| Compound | Space group | System | Method | Remark | Result |
|---|---|---|---|---|---|
| orthorhombic C₃H₅N₃O₈ | Cmc2₁ | -1% biaxial strain in the (001) plane | revPBE0 | - | calculated bandgap 6.42 eV |
| SrCuS2 | P4/mmm | - | PBEsol | - | enthalpy of formation -1.09 eV atom⁻¹ |
| trigonal YScCu₂O₄ | P3̄m1 | -1.2% biaxial strain in the (0001) plane | B3PW91 | - | calculated bandgap 4.17 eV |
| cubic NiAg₇ | Fm3̄m | - | PBEsol | - | transverse wave speed cT in a polycrystalline solid 1.943 km/s; θD from elastic constants 259.1 K |
| orthorhombic MnPbSb₂O₈ | Cmmm | - | r2SCAN | - | longitudinal wave speed cL in a polycrystal 5.792 km/s; transverse wave speed cT in a polycrystalline solid 3.064 km/s; θD from elastic constants 438.5 K |
| orthorhombic Ru₃Pd₃Al₅Sn | Cmm2 | -1% biaxial strain in the (001) plane | PBEsol | - | cell volume per atom 14.0 Å3/atom |
| tetragonal FePb₂TaO₆ | I4/m | - | PBEsol | not the ground state | theoretical density 9.825 g/cm^3; mean nearest-neighbour (NN) spacing 2.119 Å; cell length a 5.603 Å; c 8.045 Å; average distance from the Fe site to its 6 nearest neighbors 2.023 Å |
| Ge | C2/m | - | BEEF-vdW | - | calculated bandgap 0.00 eV |
| monoclinic Si₂HCl₅ | P2₁/c | at 1.5 GPa | r2SCAN+D3(BJ) | - | orientationally averaged effective hole mass (harmonic average) 2.349 m₀ |
| rhombohedral MoCo₃Si₄ | R3 | - | r2SCAN | - | calculated bandgap 0.00 eV |
| CaSiSeO6 | P312 | - | SevenNet-l3i5 (machine-learned potential) | - | compression modulus 120 GPa |
| orthorhombic CoAg₂Ni₆Cu₆ | Fmm2 | at 4 GPa | OFR2 | - | D(E) averaged from about 0.4 eV below to about 0.4 eV above EF 0.854 states/eV per atom; degree of spin polarisation around EF -52.44 %; highest spin moment of any atom 1.762 μ_B |